rhombohedral CaPd(BO3)2 in R-3 by r2SCAN meta-GGA => m*_pol (electron) 7.1 m0, effective mass of the hole polaron 4.0 m0